Compound; Symmetry; Case; Theory; Remark; Electron effective mass [m₀]; observed
hexagonal BaAl2Ga2O7 (barium aluminum gallium oxide); No. 176; under 4.5 GPa; GGA-PBEsol; -; 0.37; -
WS2; P-6m2; +1.5% biaxial strain in the (0001) plane; rev-vdW-DF2; doubtful; 0.45; -
LiAgAlInS4; I-4; +2.25% shear strain between [001] and [100]; HSE; -; 0.29; -
cubic Kr; No. 225; -; HSE06+D3; -; 0.52; Kr (solid, Fm-3m): electron mass = 0.5 m_e (from Wannier series of methyl iodide impurity, impurity absorption spectra)
triclinic CaHfSiGeO7; No. 1; -; r²SCAN; -; 0.51; -
tetragonal Al2SSe2; No. 109; under 4 GPa; GGA-PBEsol; -; 0.34; -
rhombohedral MgCd4S3Se2; No. 160; -; SCAN+rVV10; -; 0.14; -
orthorhombic C2Cl4N3P; No. 63; uniaxial [001] strain of -3%, laterally clamped; LDA; doubtful; 4.73; -
tetragonal scheelite BiVO4; No. 88; -; TASK; -; 1.19; -
rhombohedral Se; No. 148; under 3 GPa; PBEsol+D3+SOC; -; 0.27; -
perovskite KTaO3; -; -1% equibiaxial strain in (110); GGA-PBEsol; -; 0.38; unstrained KTaO3 (perovskite, Pm-3m): electron mass = 0.8 m_e (density-of-states, Seebeck coefficient)
triclinic C16H11IO; No. 1; under 2 GPa; rVV10; -; 2.39; -
Ca2MnSbO6; C2/m; +1.2% shear strain between [001] and [010]; HSE; not the ground state; 1.31; -
C2H8N6NiS2; P21/c; -; r²SCAN+rVV10; -; 2.70; -
tetragonal Ta4Os2NiPdSn4; No. 82; -1.5% equibiaxial strain in (001); HSE; -; 0.54; -
triclinic CF5NS2; No. 2; -; HSE06+D3; doubtful; 4.43; -
monoclinic HfTeSe4; No. 10; -; rVV10; -; 0.16; -
rhombohedral COTe; No. 160; -; HSE06+D3; -; 1.14; -
AgBC4N4; P-43m; -; GGA-PBEsol; -; 2.76; -
pyrochlore La2Zr2O7; -; -1.2% equibiaxial strain in (111); r²SCAN+SOC; -; 1.08; -
rhombohedral NaYbO2 (sodium ytterbium oxide); No. 166; -; GGA-PBEsol; -; 0.38; -
monoclinic Fr3YLu2S6 (francium yttrium lutetium sulfide); No. 12; -; r²SCAN; doubtful; 0.44; -
monoclinic C4HN5; No. 14; -; rVV10; -; 2.41; -
trigonal Al2TeO6; No. 162; -; GGA-PBEsol; -; 0.31; -